Task: estimate the PBEsol on HSE06 geometries result for Ge on Ga's site next to a vacancy of Ga in wurtzite GaN in P63mc (charge -1, spin 1/2, about Cs symmetry, nucleus: Ga with 4 N at 1.92 to 1.98 Å, 1.92 Å from the atom with the most spin, mean of 2 alike).
Answer: ⁶⁹Ga quadrupole coupling constant 15.6 MHz and site spin magnetisation (Voronoi-cell integration) -0.003 electrons